Computed values

When BaLaNiNbO6 (P1) is calculated with r2SCAN+U, the electrons per atom (filled shells, Ba 5p) is 5.9, the band centre from the valence band top (filled shells, Ba 5p) is -10.14 eV, the electrons per atom (filled shells, La 5d) is 1.1, the band centre from the valence band top (filled shells, La 5d) is -2.69 eV, the electrons per atom (filled shells, La 4f) is 0.2 and the band centre from the valence band top (filled shells, La 4f) is -1.76 eV.
When 2H-CuAlO2 (P63/mmc) is calculated with r2SCAN, the mean Bader basin volume (Cu) is 13.1 Å³, the mean Bader basin volume (Al) is 3.1 Å³ and the mean Bader basin volume (O) is 11.7 Å³.
When CaB$_{2}$S$_{4}$ (P2$_{1}$/c) is calculated with r2SCAN, the formation energy is -1.05 eV/atom.
When Ti$_{2}$NbAu (P4/mmm) is calculated with r2SCAN, the reflectance (450 nm) is 54 %, the reflectance (550 nm) is 63 %, the reflectance (633 nm) is 69 % and the reflectance (650 nm) is 69 %.
When Gd$_{4}$Ni$_{13}$C$_{4}$ (Cmmm) is calculated with r2SCAN, the electrons per atom (filled shells, Gd 5d) is 2.3, the band centre from the Fermi level (filled shells, Gd 5d) is -2.93 eV, the electrons per atom (filled shells, Gd 4f) is 7.1, the band centre from the Fermi level (filled shells, Gd 4f) is -4.88 eV, the electrons per atom (filled shells, Ni 3d) is 8.8 and the band centre from the Fermi level (filled shells, Ni 3d) is -2.14 eV.
When Ba$_{3}$Si$_{6}$O$_{12}$N$_{2}$ (P$\bar{3}$) is calculated with r2SCAN, the distance to the next valence band is 0.01 eV.
When HoAsSe (Pnma) is calculated with r2SCAN, the shear modulus is 55.0 GPa, the Young's modulus is 135 GPa, the Poisson ratio is 0.23, the density is 8.03 g/cm³, the hydrostatic bulk modulus is 82.3 GPa and the universal anisotropy index is 0.37.
Measurements on NaClO4 (Cmcm) find a refractive index of 1.4617 (at 589 nm, anisotropic crystal) and a size of the birefringence of 0.012. We ran r2SCAN shifted to the HSE06 gap on orthorhombic NaClO$_{4}$ and found that its refractive index at long wavelengths is 1.55, its electronic permittivity is 2.40, its refractive index at 589 nm is 1.56, its birefringence at long wavelengths is 0.020, its birefringence at 589 nm is 0.020 and its Abbe number is 77.